First-principles data

PET-OMat-S (machine-learned potential) gives NiCo$_2$Mn (P4/mmm) (remark: not the ground state; without LO-TO splitting) a maximum zone-center phonon frequency (no LO-TO splitting) of 237 cm-1. DFT (PBEsol) gives Cu4Al5 (P-1) (remark: without LO-TO splitting) a maximum zone-center phonon frequency (no LO-TO splitting) of 364 cm-1. PET-OMat-S (machine-learned potential) predicts that Al$_6$Rh$_2$PtCo$_2$Ru (Pmm2) (remark: without LO-TO splitting) has a maximum zone-center phonon frequency (no LO-TO splitting) of 410 cm-1. DFT (PBEsol) predicts that YScN2 (R-3m) (remark: without LO-TO splitting) has a maximum zone-center phonon frequency (no LO-TO splitting) of 590 cm-1. MACE-MPA-0 (machine-learned potential) gives Cs2RhCl4IBr (I4mm) (remark: doubtful: it relaxed to a cell whose proportions differ from the given one's by over 8%; without LO-TO splitting) a maximum zone-center phonon frequency (no LO-TO splitting) of 261 cm-1. SevenNet-0 (machine-learned potential) gives Nb$_6$ZrHfN$_8$ (Fmmm) (remark: without LO-TO splitting) a maximum zone-center phonon frequency (no LO-TO splitting) of 573 cm-1. PET-MAD-S 1.6 (machine-learned potential) gives YPd2Sn2 (I4/mmm) (remark: without LO-TO splitting) a maximum zone-center phonon frequency (no LO-TO splitting) of 216 cm-1. GFN1-xTB (tight binding) gives Ni$_2$PtCoSi$_4$ (Pm) (remark: doubtful: it relaxed to a cell whose proportions differ from the given one's by over 8%; without LO-TO splitting) a maximum zone-center phonon frequency (no LO-TO splitting) of 355 cm-1. PET-OMat-S (machine-learned potential) gives Sr2PdAl (R3m) (remark: without LO-TO splitting) a maximum zone-center phonon frequency (no LO-TO splitting) of 269 cm-1. HSE06 hybrid DFT gives CdZn$_2$S$_3$ (Cmc2$_1$) (remark: without LO-TO splitting) a maximum zone-center phonon frequency (no LO-TO splitting) of 324 cm-1. DFT-LDA predicts that ordered Ba$_{0.5}$Sr$_{0.5}$Cl$_2$ (P4/mmm) (remark: without LO-TO splitting) has a maximum zone-center phonon frequency (no LO-TO splitting) of 217 cm-1. rVV10 gives CH$_3$SiNO (Pnma) (at 4 GPa) (remark: without LO-TO splitting) a maximum zone-center phonon frequency (no LO-TO splitting) of 2299 cm-1. MACE-MPA-0 (machine-learned potential) predicts that SnCuPd$_2$ (P4/mmm) (on the lattice of Pd2AgSn) (remark: without LO-TO splitting) has a maximum zone-center phonon frequency (no LO-TO splitting) of 154 cm-1. DFT (PBEsol) predicts that PtPdMgGe$_2$ (I-4m2) (remark: without LO-TO splitting) has a maximum zone-center phonon frequency (no LO-TO splitting) of 293 cm-1. rev-vdW-DF2 gives HgGeSe (P3m1) (remark: without LO-TO splitting) a maximum zone-center phonon frequency (no LO-TO splitting) of 180 cm-1. PET-OMat-S (machine-learned potential) predicts that Cd5SSeTe3 (Cm) (remark: without LO-TO splitting) has a maximum zone-center phonon frequency (no LO-TO splitting) of 244 cm-1.